First-principles data

one Al atom on free-standing pristine monolayer 1T-TiS2, where it lands by r2SCAN+rVV10 (remark: this method missed its lab check) -> out-of-plane distance from the center plane of the sheet 2.53 Å
single chromium adatom on suspended monolayer PtS2 (1T polytype) without defects, at the transition state for passing through by r2SCAN+rVV10 -> out-of-plane distance from the center plane of the sheet 0.00 Å, net Bader charge of Cr 1.29 e, Hirshfeld spin population of Cr, N↑ − N↓ 2.16 Bohr magnetons, total magnetic moment 2 Bohr magnetons, shortest chromium–sulfur distance 2.19 Å, shortest chromium–platinum distance 2.19 Å
Ru/1H-WSe2 free-standing monolayer with a four-Se vacancy cluster made of two adjacent empty columns (one Ru atom), where it lands by r2SCAN+rVV10 (remark: this method missed its lab check) -> out-of-plane distance from the center plane of the sheet 1.62 Å
Mn adatom on a free-standing 1T-PtSe2 monolayer with a nearest-neighbour Se divacancy across the layer, one vacancy in the top and one in the bottom face, at the transition state for passing through by r2SCAN+rVV10 -> out-of-plane distance from the center plane of the sheet 0.23 Å, net Bader charge of Mn 1.11 e, Hirshfeld spin population of Mn, N↑ − N↓ 3.95 Bohr magnetons, total magnetic moment 3 Bohr magnetons, shortest manganese–selenium distance 2.39 Å, shortest manganese–platinum distance 2.48 Å
single Ti adatom on free-standing monolayer h-BN with an H-terminated six-atom ring vacancy (6 rim atoms, one H each), at the transition state for passing through by r2SCAN+rVV10 (remark: an electronic state is unsure) -> out-of-plane distance from the center plane of the sheet 0.13 Å, net Bader charge of Ti 0.95 e, Hirshfeld spin population of Ti, N↑ − N↓ 1.77 Bohr magnetons, total magnetic moment 2 Bohr magnetons, shortest titanium–hydrogen distance 1.83 Å, shortest titanium–boron distance 2.16 Å
Hf adatom on a free-standing 1T-PtSe2 monolayer with a nearest-neighbour Se divacancy across the layer, one vacancy in the top and one in the bottom face, where it lands by r2SCAN+rVV10 (remark: this method missed its lab check) -> out-of-plane distance from the center plane of the sheet 0.64 Å
one magnesium atom on free-standing graphene with a single carbon vacancy whose 3 rim atoms are replaced by nitrogen, where it lands by r2SCAN+rVV10 (remark: this method missed its lab check) -> out-of-plane distance from the center plane of the sheet 1.42 Å
single Ga atom on freestanding monolayer 1H-WSe2 with one W and its six coordinating Se atoms removed, where it lands by r2SCAN+rVV10 (remark: this method missed its lab check) -> out-of-plane distance from the center plane of the sheet 0.00 Å
single Sc atom on freestanding graphene with a four-atom vacancy (one C atom and its three neighbours missing), where it lands by r2SCAN+rVV10 (remark: this method missed its lab check) -> out-of-plane distance from the center plane of the sheet 0.85 Å
one Ar atom on free-standing monolayer 1H-MoS2 with one Mo vacancy, in its physisorption well by r2SCAN+rVV10 -> vertical distance from the central plane of the sheet 4.84 Å, off-center distance from the middle of the defect, parallel to the surface 0.07 Å, net Bader charge of argon -0.01 e, shortest guest–sheet Ar–S distance 3.76 Å, greatest distance by which a membrane atom is displaced 0.00 Å, total spin magnetic moment 0.00 Bohr magnetons
single K adatom on suspended monolayer 1H (trigonal prismatic) MoS2 with one Mo site occupied by Nb, where it lands by r2SCAN+rVV10 (remark: this method missed its lab check) -> out-of-plane distance from the center plane of the sheet 4.01 Å
lone tungsten (W) atom on free-standing pristine graphene, lattice stretched 2% in both in-plane directions, at the transition state for passing through by r2SCAN+rVV10 -> out-of-plane distance from the center plane of the sheet 0.36 Å, net Bader charge of W 1.69 e, Hirshfeld spin population of W, N↑ − N↓ 0.69 Bohr magnetons, total magnetic moment 0 Bohr magnetons, shortest tungsten–carbon distance 1.94 Å, ΔE_def(sheet) 13.06 eV